Calculated properties

- gaseous NbI3, name: niobium triiodide: binary-encounter-Bethe (BEB) theory on G0W0 levels//ωB97X-D3(BJ) (remark: not checked against measurements) total electron-impact ionization cross section at 50 eV 22.0 Å², total electron-impact ionization cross section at 70 eV 21.6 Å², total electron-impact ionization cross section at 100 eV 19.7 Å², total electron-impact ionization cross section at 200 eV 14.4 Å², total electron-impact ionization cross section at 500 eV 7.93 Å², total electron-impact ionization cross section at 1000 eV 4.68 Å²
- gaseous Rh(NO), name: nitrosylrhodium: binary-encounter-Bethe (BEB) theory on G0W0 levels//ωB97X-D3(BJ) (remark: not checked against measurements) total electron-impact ionization cross section at 50 eV 10.6 Å², total electron-impact ionization cross section at 70 eV 11.2 Å², total electron-impact ionization cross section at 100 eV 11.0 Å², total electron-impact ionization cross section at 200 eV 9.08 Å², total electron-impact ionization cross section at 500 eV 5.55 Å², total electron-impact ionization cross section at 1000 eV 3.41 Å²
- gaseous Zn(dmp)2, name: bis(3-dimethylaminopropyl)zinc: binary-encounter-Bethe (BEB) theory on Hartree-Fock orbitals with an ωB97M-V threshold (remark: not checked against measurements) total electron-impact ionization cross section at 50 eV 31.1 Å², total electron-impact ionization cross section at 70 eV 33.3 Å², total electron-impact ionization cross section at 100 eV 32.8 Å², total electron-impact ionization cross section at 200 eV 26.6 Å², total electron-impact ionization cross section at 500 eV 16.0 Å², total electron-impact ionization cross section at 1000 eV 9.83 Å²
- gaseous SnH2(py), name: dihydrido(pyridine)tin: binary-encounter-Bethe (BEB) theory on G0W0 levels//ωB97X-D3(BJ) (remark: not checked against measurements) total electron-impact ionization cross section at 50 eV 18.5 Å², total electron-impact ionization cross section at 70 eV 18.8 Å², total electron-impact ionization cross section at 100 eV 17.8 Å², total electron-impact ionization cross section at 200 eV 13.6 Å², total electron-impact ionization cross section at 500 eV 7.80 Å², total electron-impact ionization cross section at 1000 eV 4.69 Å²
- gaseous SnMe3(NC4H8), name: trimethyl(pyrrolidino)tin: binary-encounter-Bethe (BEB) theory on G0W0 levels//ωB97X-D3(BJ) (remark: not checked against measurements) total electron-impact ionization cross section at 50 eV 26.8 Å², total electron-impact ionization cross section at 70 eV 28.0 Å², total electron-impact ionization cross section at 100 eV 26.8 Å², total electron-impact ionization cross section at 200 eV 20.8 Å², total electron-impact ionization cross section at 500 eV 12.0 Å², total electron-impact ionization cross section at 1000 eV 7.20 Å²
- gaseous Pb(OH), name: hydroxolead: binary-encounter-Bethe (BEB) theory on G0W0 levels//ωB97X-D3(BJ) (remark: not checked against measurements; too low, as an outer core shell is left out) total electron-impact ionization cross section at 50 eV 6.85 Å², total electron-impact ionization cross section at 70 eV 6.85 Å², total electron-impact ionization cross section at 100 eV 6.42 Å², total electron-impact ionization cross section at 200 eV 4.88 Å², total electron-impact ionization cross section at 500 eV 2.79 Å², total electron-impact ionization cross section at 1000 eV 1.67 Å²
- gaseous Mo(EtCp), name: (ethylcyclopentadienyl)molybdenum: binary-encounter-Bethe (BEB) theory on G0W0 levels//ωB97X-D3(BJ) (remark: not checked against measurements) total electron-impact ionization cross section at 50 eV 25.4 Å², total electron-impact ionization cross section at 70 eV 26.1 Å², total electron-impact ionization cross section at 100 eV 24.9 Å², total electron-impact ionization cross section at 200 eV 19.3 Å², total electron-impact ionization cross section at 500 eV 11.2 Å², total electron-impact ionization cross section at 1000 eV 6.72 Å²
- gaseous Mg(OMe), name: methoxomagnesium: binary-encounter-Bethe (BEB) theory on G0W0 levels//ωB97X-D3(BJ) (remark: not checked against measurements) total electron-impact ionization cross section at 50 eV 8.37 Å², total electron-impact ionization cross section at 70 eV 8.52 Å², total electron-impact ionization cross section at 100 eV 8.08 Å², total electron-impact ionization cross section at 200 eV 6.24 Å², total electron-impact ionization cross section at 500 eV 3.61 Å², total electron-impact ionization cross section at 1000 eV 2.18 Å²
- gaseous InMe2(iPr-amd), name: (N,N'-diisopropylacetamidinato)dimethylindium: binary-encounter-Bethe (BEB) theory on G0W0 levels//ωB97X-D3(BJ) (remark: not checked against measurements) total electron-impact ionization cross section at 50 eV 36.8 Å², total electron-impact ionization cross section at 70 eV 38.9 Å², total electron-impact ionization cross section at 100 eV 37.8 Å², total electron-impact ionization cross section at 200 eV 30.0 Å², total electron-impact ionization cross section at 500 eV 17.7 Å², total electron-impact ionization cross section at 1000 eV 10.8 Å²
- gaseous Fe(CO)3(thf), name: tricarbonyl(tetrahydrofuran)iron: binary-encounter-Bethe (BEB) theory on G0W0 levels//ωB97X-D3(BJ) (remark: not checked against measurements) total electron-impact ionization cross section at 50 eV 23.4 Å², total electron-impact ionization cross section at 70 eV 25.8 Å², total electron-impact ionization cross section at 100 eV 26.1 Å², total electron-impact ionization cross section at 200 eV 22.2 Å², total electron-impact ionization cross section at 500 eV 13.9 Å², total electron-impact ionization cross section at 1000 eV 8.64 Å²
- gaseous RhCp(vtms), name: (cyclopentadienyl)(vinyltrimethylsilane)rhodium: binary-encounter-Bethe (BEB) theory on G0W0 levels//ωB97X-D3(BJ) (remark: not checked against measurements) total electron-impact ionization cross section at 50 eV 38.1 Å², total electron-impact ionization cross section at 70 eV 39.5 Å², total electron-impact ionization cross section at 100 eV 38.0 Å², total electron-impact ionization cross section at 200 eV 29.7 Å², total electron-impact ionization cross section at 500 eV 17.3 Å², total electron-impact ionization cross section at 1000 eV 10.4 Å²
- gaseous InMe(SiMe3), name: methyl(trimethylsilyl)indium: binary-encounter-Bethe (BEB) theory on G0W0 levels//ωB97X-D3(BJ) (remark: not checked against measurements) total electron-impact ionization cross section at 50 eV 21.4 Å², total electron-impact ionization cross section at 70 eV 22.0 Å², total electron-impact ionization cross section at 100 eV 21.0 Å², total electron-impact ionization cross section at 200 eV 16.3 Å², total electron-impact ionization cross section at 500 eV 9.52 Å², total electron-impact ionization cross section at 1000 eV 5.77 Å²
- gaseous ZrMe2, name: dimethylzirconium: binary-encounter-Bethe (BEB) theory on G0W0 levels//ωB97X-D3(BJ) (remark: not checked against measurements; a ground state's spin is unsure) total electron-impact ionization cross section at 50 eV 13.7 Å², total electron-impact ionization cross section at 70 eV 13.7 Å², total electron-impact ionization cross section at 100 eV 12.9 Å², total electron-impact ionization cross section at 200 eV 9.78 Å², total electron-impact ionization cross section at 500 eV 5.55 Å², total electron-impact ionization cross section at 1000 eV 3.32 Å²
- gaseous ZrOF, name: fluorooxozirconium: binary-encounter-Bethe (BEB) theory on G0W0 levels//ωB97X-D3(BJ) (remark: not checked against measurements) total electron-impact ionization cross section at 50 eV 7.31 Å², total electron-impact ionization cross section at 70 eV 7.84 Å², total electron-impact ionization cross section at 100 eV 7.83 Å², total electron-impact ionization cross section at 200 eV 6.55 Å², total electron-impact ionization cross section at 500 eV 4.05 Å², total electron-impact ionization cross section at 1000 eV 2.51 Å²
- gaseous Mn(CO)3, name: tricarbonylmanganese: binary-encounter-Bethe (BEB) theory on G0W0 levels//ωB97X-D3(BJ) (remark: not checked against measurements) total electron-impact ionization cross section at 50 eV 12.2 Å², total electron-impact ionization cross section at 70 eV 13.5 Å², total electron-impact ionization cross section at 100 eV 13.8 Å², total electron-impact ionization cross section at 200 eV 12.0 Å², total electron-impact ionization cross section at 500 eV 7.68 Å², total electron-impact ionization cross section at 1000 eV 4.82 Å²
- gaseous Zn(NHMe), name: (methylamido)zinc: binary-encounter-Bethe (BEB) theory on G0W0 levels//ωB97X-D3(BJ) (remark: not checked against measurements) total electron-impact ionization cross section at 50 eV 8.63 Å², total electron-impact ionization cross section at 70 eV 9.16 Å², total electron-impact ionization cross section at 100 eV 9.06 Å², total electron-impact ionization cross section at 200 eV 7.62 Å², total electron-impact ionization cross section at 500 eV 4.87 Å², total electron-impact ionization cross section at 1000 eV 3.10 Å²
- gaseous FeCpEt(CO)2, name: dicarbonyl(cyclopentadienyl)(ethyl)iron: binary-encounter-Bethe (BEB) theory on G0W0 levels//ωB97X-D3(BJ) (remark: not checked against measurements) total electron-impact ionization cross section at 50 eV 25.5 Å², total electron-impact ionization cross section at 70 eV 27.6 Å², total electron-impact ionization cross section at 100 eV 27.6 Å², total electron-impact ionization cross section at 200 eV 23.0 Å², total electron-impact ionization cross section at 500 eV 14.1 Å², total electron-impact ionization cross section at 1000 eV 8.71 Å²
- gaseous Sc(NMe2)2(OH), name: bis(dimethylamido)(hydroxo)scandium: binary-encounter-Bethe (BEB) theory on Hartree-Fock orbitals with an ωB97M-V threshold (remark: not checked against measurements) total electron-impact ionization cross section at 50 eV 19.7 Å², total electron-impact ionization cross section at 70 eV 21.0 Å², total electron-impact ionization cross section at 100 eV 20.7 Å², total electron-impact ionization cross section at 200 eV 16.7 Å², total electron-impact ionization cross section at 500 eV 9.92 Å², total electron-impact ionization cross section at 1000 eV 6.04 Å²
- gaseous NiMe, name: methylnickel: binary-encounter-Bethe (BEB) theory on G0W0 levels//ωB97X-D3(BJ) (remark: not checked against measurements) total electron-impact ionization cross section at 50 eV 7.11 Å², total electron-impact ionization cross section at 70 eV 7.67 Å², total electron-impact ionization cross section at 100 eV 7.78 Å², total electron-impact ionization cross section at 200 eV 6.84 Å², total electron-impact ionization cross section at 500 eV 4.54 Å², total electron-impact ionization cross section at 1000 eV 2.92 Å²
- gaseous Hf(NMe2)2(OiPr), name: bis(dimethylamido)(isopropoxo)hafnium: binary-encounter-Bethe (BEB) theory on G0W0 levels//ωB97X-D3(BJ) (remark: not checked against measurements) total electron-impact ionization cross section at 50 eV 32.4 Å², total electron-impact ionization cross section at 70 eV 34.0 Å², total electron-impact ionization cross section at 100 eV 32.9 Å², total electron-impact ionization cross section at 200 eV 26.0 Å², total electron-impact ionization cross section at 500 eV 15.2 Å², total electron-impact ionization cross section at 1000 eV 9.18 Å²
- gaseous SbH(NEtMe)2, name: bis(ethylmethylamido)hydridoantimony: binary-encounter-Bethe (BEB) theory on Hartree-Fock orbitals with an ωB97M-V threshold (remark: not checked against measurements) total electron-impact ionization cross section at 50 eV 24.0 Å², total electron-impact ionization cross section at 70 eV 25.3 Å², total electron-impact ionization cross section at 100 eV 24.5 Å², total electron-impact ionization cross section at 200 eV 19.3 Å², total electron-impact ionization cross section at 500 eV 11.2 Å², total electron-impact ionization cross section at 1000 eV 6.76 Å²
- gaseous Sn(tBu), name: (tert-butyl)tin: binary-encounter-Bethe (BEB) theory on G0W0 levels//ωB97X-D3(BJ) (remark: not checked against measurements) total electron-impact ionization cross section at 50 eV 17.0 Å², total electron-impact ionization cross section at 70 eV 17.2 Å², total electron-impact ionization cross section at 100 eV 16.1 Å², total electron-impact ionization cross section at 200 eV 12.1 Å², total electron-impact ionization cross section at 500 eV 6.85 Å², total electron-impact ionization cross section at 1000 eV 4.09 Å²
- gaseous InMe2(Me-amd), name: (N,N'-dimethylacetamidinato)dimethylindium: binary-encounter-Bethe (BEB) theory on G0W0 levels//ωB97X-D3(BJ) (remark: not checked against measurements) total electron-impact ionization cross section at 50 eV 25.9 Å², total electron-impact ionization cross section at 70 eV 27.3 Å², total electron-impact ionization cross section at 100 eV 26.6 Å², total electron-impact ionization cross section at 200 eV 21.3 Å², total electron-impact ionization cross section at 500 eV 12.6 Å², total electron-impact ionization cross section at 1000 eV 7.70 Å²
- gaseous Rh(iPr-amd)(CO)2, name: dicarbonyl(N,N'-diisopropylacetamidinato)rhodium: binary-encounter-Bethe (BEB) theory on G0W0 levels//ωB97X-D3(BJ) (remark: not checked against measurements) total electron-impact ionization cross section at 50 eV 37.4 Å², total electron-impact ionization cross section at 70 eV 39.9 Å², total electron-impact ionization cross section at 100 eV 39.2 Å², total electron-impact ionization cross section at 200 eV 31.6 Å², total electron-impact ionization cross section at 500 eV 18.8 Å², total electron-impact ionization cross section at 1000 eV 11.5 Å²
- gaseous Sc(NH2)(NEtMe)2, name: amidobis(ethylmethylamido)scandium: binary-encounter-Bethe (BEB) theory on G0W0 levels//ωB97X-D3(BJ) (remark: not checked against measurements) total electron-impact ionization cross section at 50 eV 29.4 Å², total electron-impact ionization cross section at 70 eV 30.9 Å², total electron-impact ionization cross section at 100 eV 29.9 Å², total electron-impact ionization cross section at 200 eV 23.7 Å², total electron-impact ionization cross section at 500 eV 13.8 Å², total electron-impact ionization cross section at 1000 eV 8.37 Å²
- gaseous Ni(CO), name: carbonylnickel: binary-encounter-Bethe (BEB) theory on G0W0 levels//ωB97X-D3(BJ) (remark: not checked against measurements) total electron-impact ionization cross section at 50 eV 7.42 Å², total electron-impact ionization cross section at 70 eV 8.18 Å², total electron-impact ionization cross section at 100 eV 8.50 Å², total electron-impact ionization cross section at 200 eV 7.78 Å², total electron-impact ionization cross section at 500 eV 5.34 Å², total electron-impact ionization cross section at 1000 eV 3.49 Å²
- gaseous Cu(NEt2), name: (diethylamido)copper: binary-encounter-Bethe (BEB) theory on G0W0 levels//ωB97X-D3(BJ) (remark: not checked against measurements) total electron-impact ionization cross section at 50 eV 17.9 Å², total electron-impact ionization cross section at 70 eV 19.1 Å², total electron-impact ionization cross section at 100 eV 18.9 Å², total electron-impact ionization cross section at 200 eV 15.8 Å², total electron-impact ionization cross section at 500 eV 9.86 Å², total electron-impact ionization cross section at 1000 eV 6.18 Å²
- gaseous Ir(CO)4, name: tetracarbonyliridium: binary-encounter-Bethe (BEB) theory on G0W0 levels//ωB97X-D3(BJ) (remark: not checked against measurements) total electron-impact ionization cross section at 50 eV 16.3 Å², total electron-impact ionization cross section at 70 eV 17.8 Å², total electron-impact ionization cross section at 100 eV 17.9 Å², total electron-impact ionization cross section at 200 eV 15.1 Å², total electron-impact ionization cross section at 500 eV 9.30 Å², total electron-impact ionization cross section at 1000 eV 5.76 Å²
- gaseous YH, name: yttrium monohydride: binary-encounter-Bethe (BEB) theory on G0W0 levels//ωB97X-D3(BJ) (remark: not checked against measurements) total electron-impact ionization cross section at 50 eV 7.69 Å², total electron-impact ionization cross section at 70 eV 7.21 Å², total electron-impact ionization cross section at 100 eV 6.40 Å², total electron-impact ionization cross section at 200 eV 4.54 Å², total electron-impact ionization cross section at 500 eV 2.48 Å², total electron-impact ionization cross section at 1000 eV 1.46 Å²